Calculated properties

## rutile TiO2 in P42/mnm, Al on Ti's site next to F on O's site, charge -1, spin 1/2, about C1 symmetry, nucleus: Ti with 6 O at 1.98 to 2.04 Å, with the most spin
DD-PBE0 on HSE06 geometries results
remark: hardly checked against measurements for such a metal; much of the isotropic part may be the PAW potential's error; the orbital term is left out, and may be large
⁴⁷Ti isotropic hyperfine coupling constant: 21.9 MHz